{"compound": "Ag₃Mg₂Sc₂Zn", "space_group": "P-4m2", "system": "cadmium replacing magnesium, doped with 25% cadmium", "method": "LDA", "near-Fermi-level density of states (DOS, window half-width ≈ 0.4 eV) [states/eV per atom]": 0.585}
{"compound": "L12 TaCo3", "space_group": "Pm-3m", "system": "Au substituting for Ta, 1 in 8", "method": "r²SCAN+rVV10", "near-Fermi-level density of states (DOS, window half-width ≈ 0.4 eV) [states/eV per atom]": 0.731, "spin polarization near the Fermi level [%]": -81.14, "total spin moment per cell [μ_B]": 18.11, "maximum atom-resolved spin moment [μ_B]": 1.164}
{"compound": "Ca₃Cu₈Ga₃", "space_group": "P-1", "system": "neutral vacant copper site (next to 3 Ca, 3 Cu and 4 Ga), 28-atom supercell", "method": "HSE06", "near-Fermi-level density of states (DOS, window half-width ≈ 0.4 eV) [states/eV per atom]": 0.348}
{"compound": "PuRh₂", "space_group": "Fd-3m", "system": "neutral vacant rhodium site, 24-atom supercell", "method": "PBEsol", "near-Fermi-level density of states (DOS, window half-width ≈ 0.4 eV) [states/eV per atom]": 2.264, "spin polarization near the Fermi level [%]": 75.29, "total spin moment per cell [μ_B]": 38.47, "maximum atom-resolved spin moment [μ_B]": 4.776}
{"compound": "Ge₃La₂Pt", "space_group": "Pmm2", "method": "rVV10", "near-Fermi-level density of states (DOS, window half-width ≈ 0.4 eV) [states/eV per atom]": 0.495}
{"compound": "Pd6AgAlGa", "space_group": "Fmm2", "method": "HSE06", "near-Fermi-level density of states (DOS, window half-width ≈ 0.4 eV) [states/eV per atom]": 0.262, "ΔE_mix vs. Fmmm Pd₆AgAl₂ and Fmmm Pd₆AgGa₂ [meV per atom]": -0.164}
{"compound": "Co₂La₉Sn₃", "space_group": "P-3m1", "method": "LDA", "near-Fermi-level density of states (DOS, window half-width ≈ 0.4 eV) [states/eV per atom]": 0.837}
{"compound": "L12 Pt₃Ti", "space_group": "Pm-3m", "system": "gold replacing titanium, doped with 25% gold", "method": "r2SCAN", "near-Fermi-level density of states (DOS, window half-width ≈ 0.4 eV) [states/eV per atom]": 0.575}
{"compound": "Hf2Te3Se5", "space_group": "Pm", "method": "LDA", "near-Fermi-level density of states (DOS, window half-width ≈ 0.4 eV) [states/eV per atom]": 0.201}
{"compound": "Ga₅PbPdRu₅", "space_group": "P1", "system": "dopants far apart", "method": "PBEsol", "near-Fermi-level density of states (DOS, window half-width ≈ 0.4 eV) [states/eV per atom]": 0.542}
{"compound": "Ge₃HfPd₃Sc₂", "space_group": "Amm2", "method": "vdW-DF3-opt2", "near-Fermi-level density of states (DOS, window half-width ≈ 0.4 eV) [states/eV per atom]": 0.555}
{"compound": "AlAsIn₂N₂", "space_group": "P3m1", "method": "LDA", "near-Fermi-level density of states (DOS, window half-width ≈ 0.4 eV) [states/eV per atom]": 0.086}
{"compound": "ordered SnS₀.₇₅Se₀.₂₅Te", "space_group": "P3m1", "system": "neutral selenium-on-sulfur antisite (site 3 of 3), 36-atom supercell", "method": "rVV10", "near-Fermi-level density of states (DOS, window half-width ≈ 0.4 eV) [states/eV per atom]": 0.493}
{"compound": "Te₆Zr₅", "space_group": "P-3m1", "method": "MS1", "near-Fermi-level density of states (DOS, window half-width ≈ 0.4 eV) [states/eV per atom]": 0.566}
{"compound": "NbS₃SeSn", "space_group": "P3m1", "system": "bismuth replacing tin (next to 6 S), 1/6 substitution", "method": "optB88-vdW", "near-Fermi-level density of states (DOS, window half-width ≈ 0.4 eV) [states/eV per atom]": 0.440}
{"compound": "scandium disilicide", "space_group": "C2/c", "system": "hafnium replacing scandium, 1/16 substitution", "method": "PBEsol", "near-Fermi-level density of states (DOS, window half-width ≈ 0.4 eV) [states/eV per atom]": 0.379}
{"compound": "Mo₃Ta₄", "space_group": "I4/mmm", "method": "PBEsol", "near-Fermi-level density of states (DOS, window half-width ≈ 0.4 eV) [states/eV per atom]": 0.849}
{"compound": "IrO₆PdSr₂", "space_group": "P-1", "method": "OFR2", "near-Fermi-level density of states (DOS, window half-width ≈ 0.4 eV) [states/eV per atom]": 0.346, "spin polarization near the Fermi level [%]": -22.58, "maximum atom-resolved spin moment [μ_B]": 1.297}
{"compound": "N₃Nb₂Zr", "space_group": "P-6m2", "system": "neutral vacant nitrogen site (site 1 of 3), 48-atom supercell", "method": "r2SCAN", "near-Fermi-level density of states (DOS, window half-width ≈ 0.4 eV) [states/eV per atom]": 0.322}
{"compound": "B₄MoNbTa₂", "space_group": "Amm2", "system": "neutral vacant boron site (site 2 of 3), 24-atom supercell", "method": "r²SCAN+SOC", "near-Fermi-level density of states (DOS, window half-width ≈ 0.4 eV) [states/eV per atom]": 0.226}
{"compound": "HoPtSi", "space_group": "Pnma", "method": "PBEsol", "near-Fermi-level density of states (DOS, window half-width ≈ 0.4 eV) [states/eV per atom]": 1.806, "spin polarization near the Fermi level [%]": -74.94, "maximum atom-resolved spin moment [μ_B]": 3.654}
{"compound": "PS₃Se₄Y₈", "space_group": "R-3m", "system": "neutral phosphorus-on-selenium antisite (site 1 of 2), 32-atom supercell", "method": "HSEsol", "near-Fermi-level density of states (DOS, window half-width ≈ 0.4 eV) [states/eV per atom]": 0.329}
{"compound": "AgPd₆Pt", "space_group": "P4/mmm", "system": "copper replacing platinum, 1/4 substitution", "method": "PBEsol", "near-Fermi-level density of states (DOS, window half-width ≈ 0.4 eV) [states/eV per atom]": 1.397}
{"compound": "La8Ge5Sb", "space_group": "I-4", "system": "neutral Ge vacancy (site 2 of 2), 28-atom cell", "method": "HISS+SOC", "near-Fermi-level density of states (DOS, window half-width ≈ 0.4 eV) [states/eV per atom]": 0.653}